{"compound": "a 6-atom Mo cluster on bare MgO(100)", "system": "unreacted with the surface", "method": "HSE06+D3(BJ)//r2SCAN+rVV10", "remark": "the same calculation in r2SCAN+rVV10 missed its lab check; the program warned about an electronic state; the flat form isn't level", "energy of the heaped or upright form less the flat-lying form [eV]": -0.69}
{"compound": "rutile TiO2 with 1 Al for Ti and 1 F for O in 8 formula units", "system": "lowest arrangement found, (101) film clamped to the lattice of SnO2, space group P1, the ideal rutile cell's axes", "method": "PBEsol on r2SCAN+rVV10 geometries", "remark": "not checked against measurements; for one orientation of the dopants", "⟨Z*aa⟩ of O [e]": -2.55, "average Born effective charge of O along the b axis [e]": -2.54, "average dynamical effective charge of oxygen in the c direction [e]": -3.27, "⟨Z*aa⟩ of F [e]": -1.39, "average Born effective charge of F along the b axis [e]": -1.49, "average dynamical effective charge of fluorine in the c direction [e]": -1.81}